Calculated properties

compound & symmetry & system & method & result & experiment \\
\hline
BaSiH$_6$ & #225 & - & PBEsol & Poisson's ratio (Hill average) 0.327 & - \\
LiAlC$_4$N$_4$ & #215 & - & PBEsol & Poisson's ratio (Hill average) 0.441; longitudinal speed of sound in a polycrystal 5.181 km/s; transverse speed of sound in a polycrystal 1.684 km/s; elastic Debye temperature 207.0 K & - \\
B1 CsH & - & - & WC & Poisson's ratio (Hill average) 0.189; longitudinal speed of sound in a polycrystal 2.445 km/s; transverse speed of sound in a polycrystal 1.515 km/s; elastic Debye temperature 158.7 K & - \\
Co2Si & Fm-3m & - & r2SCAN & Poisson's ratio (Hill average) 0.382; longitudinal speed of sound in a polycrystal 5.959 km/s; transverse speed of sound in a polycrystal 2.600 km/s; elastic Debye temperature 382.9 K & - \\
Pb3AsClBr2 & P4/mmm & - & r2SCAN & Poisson's ratio (Hill average) 0.298; longitudinal speed of sound in a polycrystal 3.072 km/s; transverse speed of sound in a polycrystal 1.648 km/s; elastic Debye temperature 171.3 K & - \\
TaB12 & Fm-3m & - & PBEsol & Poisson's ratio (Hill average) 0.214; longitudinal speed of sound in a polycrystal 9.586 km/s; transverse speed of sound in a polycrystal 5.779 km/s; elastic Debye temperature 972.1 K & - \\
KRuO$_3$ & #221 & - & HSE06 & Poisson's ratio (Hill average) 0.300; longitudinal speed of sound in a polycrystal 7.710 km/s; transverse speed of sound in a polycrystal 4.119 km/s; elastic Debye temperature 609.0 K & - \\
MgNbOsAl & #216 & - & LDA & Poisson's ratio (Hill average) 0.309; longitudinal speed of sound in a polycrystal 5.702 km/s; transverse speed of sound in a polycrystal 2.999 km/s; elastic Debye temperature 404.9 K & - \\
ordered Sc$_{0.25}$Al$_{0.75}$N & #215 & - & SG4 & Poisson's ratio (Hill average) 0.316; longitudinal speed of sound in a polycrystal 9.320 km/s; transverse speed of sound in a polycrystal 4.839 km/s; elastic Debye temperature 717.9 K & - \\
MgHf$_3$N & #221 & - & PBEsol & Poisson's ratio (Hill average) 0.290; longitudinal speed of sound in a polycrystal 4.716 km/s; transverse speed of sound in a polycrystal 2.563 km/s; elastic Debye temperature 329.4 K & - \\
NaCl-type AgCl & - & - & r2SCAN & Poisson's ratio (Hill average) 0.424; longitudinal speed of sound in a polycrystal 3.321 km/s; transverse speed of sound in a polycrystal 1.205 km/s; elastic Debye temperature 147.0 K & Poisson's ratio 0.41 (cerargyrite), longitudinal speed of sound 3.132 km/s (rock salt, 293 K, Hill average of single-crystal constants, ultrasonic pulse), transverse speed of sound 1.206 km/s (rock salt, 300 K, Hill average of single-crystal constants, ultrasonic pulse), Debye temperature 180 K (calorimetric, fit at T near theta/2) \\
TlYbBr$_3$ & #221 & on the lattice of CsYbBr3 & r2SCAN & Poisson's ratio (Hill average) 0.279; longitudinal speed of sound in a polycrystal 2.578 km/s; transverse speed of sound in a polycrystal 1.426 km/s; elastic Debye temperature 143.3 K & - \\
TlCuSe & #194 & - & WC & Poisson's ratio (Hill average) 0.341; longitudinal speed of sound in a polycrystal 2.923 km/s; transverse speed of sound in a polycrystal 1.435 km/s; elastic Debye temperature 167.9 K & - \\
CaCdCu4O6 & P21/m & - & PBEsol & Poisson's ratio (Hill average) 0.323; longitudinal speed of sound in a polycrystal 4.547 km/s; transverse speed of sound in a polycrystal 2.323 km/s; elastic Debye temperature 339.2 K & - \\
Ta3Ag & Pm-3n & - & PBEsol & Poisson's ratio (Hill average) 0.361; longitudinal speed of sound in a polycrystal 4.259 km/s; transverse speed of sound in a polycrystal 1.984 km/s; elastic Debye temperature 256.8 K & - \\
Fe$_2$Co & #139 & - & PBEsol & Poisson's ratio (Hill average) 0.294; longitudinal speed of sound in a polycrystal 6.462 km/s; transverse speed of sound in a polycrystal 3.493 km/s; elastic Debye temperature 521.2 K & - \\
TaMo & #227 & - & rev-vdW-DF2 & Poisson's ratio (Hill average) 0.360; longitudinal speed of sound in a polycrystal 4.887 km/s; transverse speed of sound in a polycrystal 2.288 km/s; elastic Debye temperature 299.9 K & - \\
Au$_3$AsSe$_4$ & #215 & - & BEEF-vdW & Poisson's ratio (Hill average) 0.428; longitudinal speed of sound in a polycrystal 2.891 km/s; transverse speed of sound in a polycrystal 1.024 km/s; elastic Debye temperature 114.9 K & - \\
SnNi3S4 & P-43m & - & PBEsol & Poisson's ratio (Hill average) 0.294; longitudinal speed of sound in a polycrystal 4.307 km/s; transverse speed of sound in a polycrystal 2.324 km/s; elastic Debye temperature 304.0 K & - \\
Ne & #225 & - & LDA & Poisson's ratio (Hill average) 0.322 & - \\
Sr$_3$MgO$_4$ & #221 & - & r2SCAN & Poisson's ratio (Hill average) 0.233; longitudinal speed of sound in a polycrystal 6.432 km/s; transverse speed of sound in a polycrystal 3.796 km/s; elastic Debye temperature 499.5 K & - \\
cubic perovskite BaNbO3 & Pm-3m & at 2 GPa & PBEsol & Poisson's ratio (Hill average) 0.276; longitudinal speed of sound in a polycrystal 6.955 km/s; transverse speed of sound in a polycrystal 3.870 km/s; elastic Debye temperature 540.2 K & - \\
Rb2SiH6 & Fm-3m & on the lattice of Cs2SiH6 & r2SCAN & Poisson's ratio (Hill average) 0.160; longitudinal speed of sound in a polycrystal 2.937 km/s; transverse speed of sound in a polycrystal 1.868 km/s; elastic Debye temperature 236.9 K & - \\
Ca$_2$C & #225 & - & optB86b-vdW & Poisson's ratio (Hill average) 0.271; longitudinal speed of sound in a polycrystal 6.249 km/s; transverse speed of sound in a polycrystal 3.501 km/s; elastic Debye temperature 426.7 K & - \\